Q: What does DFT-PBEsol give for a neutral Mo vacancy (site 1 of 2) in TaWMo2N4 [C2] (24-atom cell)?
A: The density of states within about 0.4 eV of the Fermi energy is 0.338 states/eV per atom.